Simulation summary

## tetragonal HfNb2N in P4/nmm
optB88-vdW results
remark: doubtful: it includes the strain energy of another functional's geometry
enthalpy of formation: -0.95 eV per atom